First-principles data

Formula	Space group	System	Functional	Cohesion energy [eV atom⁻¹]
C15 YIr2	Fd-3m	on the r2SCAN structure	RPA	7.06
spinel In₂CdO₄	Fd-3m, no. 227	-	r²SCAN	4.14
Co₃CeB₂	P6/mmm, no. 191	-	r2SCAN+rVV10	5.72
Sc2Co	I4/mcm	-	r²SCAN	4.38